Calculated properties

compound	space group	method	remark	formation energy per atom [eV/atom]
VW2TaP4	P-6m2	DFT-HSE06	doubtful: it includes the strain energy of another functional's geometry	-0.74
SnKS3	P-1	r2SCAN+D3(BJ)-ATM	-	-0.89
LaCu2Al3	P6/mmm	DFT-r2SCAN	-	-0.49
MgZnSeTe	Cc	r2SCAN+D3(BJ)+SOC	-	-0.93
Pd6WTa	Cmmm	vdW-DF3-opt1	-	-0.30
SnAuAg	I4mm	r2SCAN-L	-	-0.01
Sc5YSe3S3	Cm	DFT (LDA)	doubtful: it includes the strain energy of another functional's geometry	-2.01
GeSnO	P3m1	rVV10	-	-0.53